Simulation summary

We ran r2SCAN meta-GGA on the Ti-decorated Σ3(112)/[1-10] STGB in fcc-Cu (substituting for Cu, 6.39 solute atoms per nm²) (remark: the solute changed the boundary's structure) and found that its minimum Ti-Cu internuclear distance is 2.49 Å, its shortest Ti–Ti interatomic distance is 2.53 Å, its net Bader charge of the Ti solute atom is 1.12 e and its increase in normal expansion over the pure, solute-free grain boundary is 0.23 Å.